strontium iron oxide (Sr2FeO3) in Immm was studied in r2SCAN+U, where its largest sphere-integrated spin magnetisation equals 3.36 μB. Measurements on Sr2FeO3 (phase not stated) find an ordered moment of 3.1 μB (for Fe). the Ba-Ir-Sn compound BaIrSn3 in I4mm was studied in r2SCAN meta-GGA, where its Ba 5d contribution to N(EF) in states per eV per Ba atom equals 0.24, its Ir 5d contribution to N(EF) in states per eV per Ir atom equals 0.41, its Sn 5s contribution to N(EF) in states per eV per Sn atom equals 0.053 and its Sn 5p contribution to N(EF) in states per eV per Sn atom equals 0.27. Ba3CaPt2O9 in P-3m1 was studied in r2SCAN meta-GGA, where its net spin moment equals 0.13 μ_B/atom. Within r2SCAN+rVV10, MnMoS4 in Cmm2 (remark: elastically unstable) is found to have a crystallographic density Dx of 4.36 g/cm³.